DFT results

Q: What does BEEF-vdW give for orthorhombic HfPd2 in Fddd, orthorhombic?
A: The calculated E_gap is 0.00 eV.

Task: estimate the DFT-HSE06 result for rhombohedral GaIn3P3Sb in R3m, rhombohedral.
Answer: softest optical mode frequency at q = 0 (negative if unstable) 41.36 cm-1

Q: What does DFT (LDA) give for tetragonal SiTaZr in I4/mmm, tetragonal?
A: The average DOS within approximately ±0.4 eV of the Fermi level is 0.524 states/eV per atom.

Task: estimate the r2SCAN+D3(BJ)-ATM+SOC result for Fr4SeS5 in Cm.
Answer: E_mix (ref. Fr2Se3 and Fr2S3, both Cmc21) -1.036 meV/atom

Task: estimate the BEEF-vdW result for Ba2CaO3 in Immm.
Answer: calculated E_gap 2.38 eV

Q: What does DFT-r2SCAN give for trigonal CsF6LiZn in P312, trigonal (+3% shear strain between [11-20] and [1-100]) (remark: doubtful: two programs disagree under PBEsol)?
A: The smallest first-neighbour distance of zinc is 1.877 angstrom.

Task: estimate the DFT-r2SCAN result for InAl2AsSb2 in P3m1 (remark: without LO-TO splitting).
Answer: maximum zone-center phonon frequency (no LO-TO splitting) 331 cm-1

Task: estimate the DFT-PBEsol result for rhombohedral B2CaO6Si in R-3, rhombohedral (+1% biaxial strain in the (11-20) plane).
Answer: average volume per atom 9.5 Å³/atom

Task: estimate the DFT-r2SCAN result for trigonal S7SeTa2W2 in P3m1, trigonal.
Answer: calculated E_gap 0.00 eV

Task: estimate the mBEEF result for trigonal C2Nb3P2Ta in P3m1, trigonal.
Answer: calculated E_gap 0.00 eV

Q: What does DFT-HSE06 give for rhombohedral Cd3MgSe4 in R3m, rhombohedral?
A: The softest optical mode frequency at q = 0 (negative if unstable) is 30.01 cm-1.

Q: What does DFT-r2SCAN give for triclinic Al2BeSeTe3 in P1, triclinic?
A: The largest Te–ligand distance in the first coordination shell is 2.647 angstrom.

Task: estimate the HSE12 result for tetragonal CoNbPtSi2 in I-4m2, tetragonal (remark: doubtful: the cells may be in different spin or electronic states, so their differences needn't come from the stated change).
Answer: softest optical mode frequency at q = 0 (negative if unstable) 80.23 cm-1

Task: estimate the vdW-DF3-opt2 result for tetragonal GeIr2PY in I4mm, tetragonal.
Answer: calculated E_gap 0.00 eV

Q: What does DFT-r2SCAN give for Zn3Cu in Pmmm (remark: without LO-TO splitting)?
A: The maximum zone-center phonon frequency (no LO-TO splitting) is 207 cm-1.

Q: What does DFT-r2SCAN give for ScAl4N5 in I-4m2?
A: The average volume per atom is 11.2 Å³/atom.